At the MACE-MPA-0 (machine-learned potential) level, W2SeO9 [Cmmm] shows a modulus of rigidity (Hill average) of 93.16 GPa and a Young's modulus (Voigt–Reuss–Hill average) of 228.3 GPa.